DFT results

adsorbed O$_2$ on amorphous HfO$_2$ at an OH coverage of 6.7 groups per nm², coverage 0.84 × 10¹⁴ cm⁻², molecular state by rev-vdW-DF2//r2SCAN+rVV10 (remark: not checked against measurements; one small patch, and a learned potential made the glass) => adsorption energy (negative if bound) -0.20 eV
H$_2$Se on hydroxylated α-cristobalite SiO$_2$(101) with 4.9 Q3 silanols per nm², coverage 0.61 × 10¹⁴ cm⁻², molecular state by ωB97M-V//r2SCAN+rVV10 (remark: the same calculation in r2SCAN+rVV10 missed its lab check) => adsorption energy (negative if bound) -0.37 eV
c-CH$_2$CH$_2$CH$_2$CH$_2$CH$_2$CH$_2$/Mo(110) by RPBE//rev-vdW-DF2 (remark: the same calculation in rev-vdW-DF2 missed its lab check) => adsorption energy (negative if bound) 0.35 eV, formation energy (against CH4(g) and H2(g)) 5.06 eV
SF$_6$ on Si(111) terminated by one CH$_3$ group per surface Si atom, coverage 0.87 × 10¹⁴ cm⁻², molecular state by HSE06-D3//r2SCAN+rVV10 (remark: not checked against measurements) => adsorption energy (negative if bound) -0.16 eV
N,N'-dimethyl-2,4-pentanediimine (enamine) adsorbed on hydroxylated α-Al2O3(0001), with 15.3 bridging OH per nm², coverage 0.73 per nm², intact by RPBE-D3//r2SCAN+rVV10 (remark: not checked against measurements) => adsorption energy (negative if bound) -1.06 eV
CH$_3$CH(CH$_3$)OH* on Ru(0001) by rev-vdW-DF2 (remark: this method missed its lab check) => adsorption energy (negative if bound) -0.91 eV, formation energy (against CH4(g), H2O(g) and H2(g)) 1.22 eV